Calculated properties

Task: estimate the DFT (PBE) result for an atomically thin sheet of MnFeCl4.
Answer: magnetization M 1.50 μB per atom

Q: What does DFT (LDA) give for cubic MgMn2S4 in No. 227?
A: The magnetization M is 0.57 μB per atom.